The (100) surface of B2 FeCo (Pm-3m) was studied in r²SCAN, where its surface energy equals 2.97 J/m2.